r²SCAN gives the Al_Mo–F_Mo pair (with F off-center) in molybdenum (Mo) (Im3̄m) (108-site cell, d_pair = 3.77 Å, site-to-site distance 4.46 Å, 2 host neighbors in common, CN(F–Mo) = 5) (remark: this method missed its lab check on indium's pairs in Cu and Ag; may include binding to the vacancy beside F; may not be converged with the k-mesh) a binding energy (positive for attraction) of 0.006 eV. PBEsol on rescaled r2SCAN geometries predicts that the Cu-In pair (Cu on Ag's site and In on Ag's site) in Ag (Fm-3m) (108-site supercell, 5.02 Å apart, on lattice sites 5.03 Å apart, sharing 2 host neighbours) (remark: the same calculation in r2SCAN missed its lab check on indium's pairs in Cu and Ag) has a binding energy (positive for attraction) of 0.003 eV.